DFT results

Q: What does DFT (r2SCAN) give for a neutral S vacancy defect (Vac$_{S}$) (next to 3 Zr) in a sheet of ordered Zr$_{0.75}$Ti$_{0.25}$S$_2$ (36 atoms/cell) (remark: doubtful: the run may have ended in a false, metastable or unconverged electronic or spin state)?
A: The E$_{vac}$ − E$_F$ is 5.29 eV.

Task: estimate the r2SCAN+SOC result for a cubic CaPtPdIn(110) slab (F$\bar{4}$3m) (slab thickness = 7.1 Å).
Answer: E$_{vac}$ − E$_F$ 3.42 eV

Task: estimate the DFT (r2SCAN) result for a tetragonal Ti$_2$TaIr(110) slab (P4/mmm) (slab thickness = 6.5 Å).
Answer: E$_{vac}$ − E$_F$ 4.48 eV

Task: estimate the WC result for a tetragonal LaCo$_4$B$_4$(001) slab (P4$_2$/n) (slab thickness = 5.6 Å).
Answer: E$_{vac}$ − E$_F$ 3.79 eV

Task: estimate the r2SCAN+SOC result for a rhombohedral Ag$_5$Cu$_3$(11$\bar{2}$0) slab (R3m) (slab thickness = 7.0 Å).
Answer: E$_{vac}$ − E$_F$ 4.17 eV

Task: estimate the DFT (LDA) result for a sheet of MoReSe4 (Pmmn) (1 layer).
Answer: E$_{vac}$ − E$_F$ 4.53 eV

Task: estimate the hybrid DFT (HSE06) result for a tetragonal RuPt$_8$(110) slab (I4/mmm) (slab thickness = 17.6 Å).
Answer: E$_{vac}$ − E$_F$ 5.69 eV

Task: estimate the DFT (r2SCAN) result for a rhombohedral Li$_2$BaMg$_2$Si$_2$(10$\bar{1}$0) slab (R$\bar{3}$m) (slab thickness = 5.2 Å).
Answer: E$_{vac}$ − E$_F$ 2.68 eV

Q: What does DFT (PBEsol) give for a tetragonal Ti$_2$Co$_2$Cu(100) slab (P4/mbm) (slab thickness = 10.0 Å)?
A: The E$_{vac}$ − E$_F$ is 3.99 eV.

Task: estimate the DFT (PBEsol) result for a tetragonal HfNbTi$_3$C$_5$(110) slab (I4mm) (slab thickness = 6.6 Å).
Answer: E$_{vac}$ − E$_F$ 4.04 eV

Task: estimate the N12 result for an orthorhombic Hf$_2$Au$_8$Zn(010) slab (Immm) (slab thickness = 9.8 Å).
Answer: E$_{vac}$ − E$_F$ 4.50 eV

Task: estimate the DFT (LDA) result for a trigonal Ag$_5$Cu(10$\bar{1}$0) slab (P$\bar{3}$m1) (slab thickness = 12.3 Å).
Answer: E$_{vac}$ − E$_F$ 4.76 eV